DFT results

Li2MnBN4 [I-4] | DFT (PBE) | total magnetic moment per atom: 0.00 μ_B/atom